DFT results

Within RPBE, threefold-coordinated Si atom bonded to two Si and one O, close to the Al2O3/Si(001) interface (0.6 Å into the Si from interface 2, the lower (001) face of Si against Al2O3, total charge 0, reaction: Si• + HCl → Si-Cl + H) (remark: one path at one site in one model; the released atom ends up bonded, not free; an end point may not be fully relaxed; the path dips below its start; not checked against measurements) is found to have an initial-state energy relative to the isolated neutral dangling bond and gas-phase HCl of 1.30 eV.